DFT results

Within HSE06@PBE, ZnSiN2 (No. 166) is found to have a computed energy gap of 3.4 eV.
The (110) surface of CoNiCu intermetallic (No. 107) (5.3 Å thick) was studied in PBEsol, where its magnetic moment equals 0.8 μB/atom.
Within r2SCAN, Si_Sb (site 2 of 2) in a sheet of BiSb3O4Br4 (1 out of 6) (remark: doubtful) is found to have an E_vac − EF of 4.6 eV.
The (11-20) surface of ordered In0.5Ga0.5Sb (No. 156) (4.5 Å thick) was studied in PBEsol (remark: doubtful: it includes the strain energy of another functional's geometry), where its γ_surf equals 0.4 J m⁻².
The (100) surface of Cd3SSe2 (No. 119) (8.6 Å thick) was studied in r²SCAN+D3(BJ) (remark: doubtful: it includes the strain energy of another functional's geometry), where its γ_surf equals 0.5 J m⁻².
Within PBEsol, lutetium scandium gallium oxide (LuScGa2O6) (No. 164) is found to have an average volume per atom of 11 A^3/atom.
Within PBEsol, Pt2SSe3 (Pm) is found to have a DOS near EF (about ±0.4 eV) of 0.241 states/eV per atom.
Within PBE, the (010) surface of ordered Hf0.5Ti0.5Si (No. 26) (15.3 Å thick) (remark: doubtful: it includes the strain energy of another functional's geometry) is found to have a γ_surf of 2.4 J m⁻².
A two-dimensional (2D) nanosheet of vanadium selenide (VSe2) (No. 164) (3 monolayers) was studied in vdW-DF, where its DOS near EF (about ±0.2 eV) equals 0.982 states/eV per atom.
tantalum tungsten oxide (TaWO4) (No. 65) was studied in PBE, where its DOS near EF (about ±0.2 eV) equals 0.442 states/eV per atom.
Within PBE, ZrHfSi2O8 (Cmmm) is found to have an average volume per atom of 11 A^3/atom.
A neutral La vacancy in LaIrIn5 (P4/mmm) (28-atom cell) was studied in r2SCAN, where its DOS near EF (about ±0.4 eV) equals 0.386 states/eV per atom.
Within LDA, the (100) surface of TiGeSb (No. 129) (3.7 Å thick) (remark: doubtful: it includes the strain energy of another functional's geometry) is found to have a γ_surf of 1.4 J m⁻².
Within PBE, the (110) surface of ordered Zr0.5Ti0.5N (No. 123) (6.7 Å thick) is found to have a γ_surf of 1.2 J m⁻².
Within PBE, a slab cut parallel to the (111) plane of Ag3In intermetallic (approximately 10 Å thick, with Sn on the outermost In sites) (remark: doubtful) is found to have a DOS near EF (about ±0.2 eV) of 0.432 states/eV per atom.
AuCo2NiSn4 (P2/m) was studied in PET-OMat-S (machine-learned potential), where its K0 equals 104 GPa.